First-principles data

## trigonal AuPtSb₂ (P-3m1, No. 164)
rMS-RPBEl results
volume: 22.1 Å³/atom

## 1T-SnSe2 (P-3m1), +1.5% biaxial strain in the (10-10) plane
CHGNet 0.3.0+D3(BJ) (machine-learned potential) results
energy relative to the unstrained cell: 0.466 meV/atom
mean in-plane stress, positive in tension: 0.248 GPa

## cubic PtNiTi₆ (Pm-3, No. 200)
PBEsol results
volume: 15.0 Å³/atom

## monoclinic ZnCdMg₄S₆ (P2/m, No. 10)
r2SCAN+D4 results
remark: without LO-TO splitting
highest zone-center phonon frequency: 385 cm-1

## triclinic Co₂Gd₂B₃C (P1, No. 1)
PBEsol results
net magnetic moment: 1.73 μB/atom

## monoclinic CoMn₂S₂O₄ (Cm, No. 8), +0.8% axial strain in the [010] direction
rVV10 results
density of states within about 0.2 eV of the Fermi level: 0.414 states/eV per atom
largest spin moment on one atom: 2.610 μB
energy relative to the unstrained cell: 0.251 meV/atom
uniaxial stress, positive in tension: 0.895 GPa

## Si2GeC3 (Cm), +1.6% biaxial strain in the (100) plane, other dimensions held
PBEsol results
remark: doubtful
mean electron effective mass: 0.39 m_e

## hexagonal GaFe₆Ge (P-6m2, No. 187)
WC results
density of states within about 0.2 eV of the Fermi level: 0.567 states/eV per atom
spin polarisation near the Fermi level: -26.65 %
largest spin moment on one atom: 2.225 μB

## Hg2Mg3S4Se (R3m), +4.5% shear strain between [11-20] and [0001]
SCAN results
calculated smallest direct gap: 0.794 eV

## monoclinic Cr₂InNaO₈ (C2/m, No. 12), fixed NaGaCr₂O₈ cell
HSE06 results
calculated band gap: 3.84 eV

## trigonal tungsten hemicarbide (P-31m, No. 162), ε_biax = -2% in the (11-20) plane
r2SCAN results
strain normal to the (11-20) plane: 1.849 %

## rhombohedral VRuO₃ (R-3, No. 148)
SevenNet-0 (machine-learned potential) results
volume: 10.8 Å³/atom

## rhombohedral Cu₂Au₃ (R-3m, No. 166)
PBEsol results
bulk modulus: 169 GPa

## orthorhombic SnVS₃Se (Ima2, No. 46)
r2SCAN results
formation energy: -0.67 eV/atom

## Co6AlGa (P4/mmm), +1.5% biaxial strain in the (110) plane
PBEsol results
net magnetic moment: 0.91 μB/atom

## triclinic LiSeO₄ (P-1, No. 2)
PBEsol results
elastic Debye temperature: 337.8 K